DFT results

Task: estimate the r2SCAN+D3(BJ) result for XeF2 (xenon(II) fluoride) (#225).
Answer: mean distance to the nearest neighbour 2.687 Å, lattice constant a 6.206 Å and shortest distance from Xe to another atom 2.687 Å